Crystal; Symmetry; System; Method; Calculated band gap [eV]
Zn4HgSe4Te; Imm2, No. 44; -; PBE0; 1.73
GaIn2N3; P-3m1, No. 164; -2% biaxial strain in the (0001) plane; HSE06@PBE; 1.65